Calculated properties

[PBE+U] CrOCl (Pmmn): ρ = 3.09 g cm⁻³; vs measured: density 3.5 g/cm³
[r²SCAN+D4] Ge2As2Te5 (P-3m1): mean atomic volume = 27.4 A^3/atom
[HSE] Cs₃Bi (Fm3̄m): formation energy per atom = -0.37 eV atom⁻¹
[r²SCAN] CsCo₂Te₂ (Cmmm): magnetic moment per atom = 0.00 μ_B/atom
[r²SCAN] NaGd(CO₃)₂ (Pmc2₁) (remark: the magnetic order is undecided): site magnetic moment (max.) = 6.90 μ_B, magnetization = 0.00 T, energy of the lowest non-ferromagnetic order relative to the ferromagnetic state = 0.0 meV per magnetic atom
[PBE0] magnesite (MgCO₃): magnetic moment per atom = 0.00 μ_B/atom
[r²SCAN+D4] Y2CI2 (P-3m1): mean atomic volume = 27.3 A^3/atom
[r²SCAN+rVV10] Eu₃PI₃ (R3̄c): ρ = 5.97 g cm⁻³, decomposition energy ΔEd (compound minus competing phases) = 66 meV per atom, cohesive energy per atom = 3.86 eV atom⁻¹
[r²SCAN] GdMgIn (P6̄2m): compression modulus = 56 GPa
[r²SCAN] Rb₂SrGe₄ (R3m), temperature: 900, doping: 19: transport effective mass at an electron density of 10¹⁹ cm⁻³ and 900 K = 0.54 m_e, Nv*K* (n-type, 10¹⁹ cm⁻³, 900 K) = 3.1, best-axis power factor S²σ at optimal electron doping at 900 K for a relaxation time of 10 fs = 65.8 μW/(cm K²), hole inertial (conductivity) effective mass at 900 K for p = 10¹⁹ cm⁻³ = 2.07 m_e, Nv*K* (p-type, 10¹⁹ cm⁻³, 900 K) = 2.1, maximum p-type power factor along the best axis at 900 K (τ = 10 fs) = 62.2 μW/(cm K²)
[r²SCAN] TlCr2Te4 (Fd-3m): ρ = 6.38 g cm⁻³, decomposition energy ΔEd (compound minus competing phases) = 37 meV per atom, cohesive energy per atom = 2.97 eV atom⁻¹, N(EF) = 0.21 per eV per atom
[r²SCAN+U] CuNi(SeO₃)₂ (P2₁/c): calculated band gap Eg = 1.17 eV